DFT results

Hf5Ti3Zn2 (Amm2) was studied in BEEF-vdW, where its density of electronic states g(E) within roughly 0.4 eV on either side of the Fermi level equals 1.170 states/eV per atom.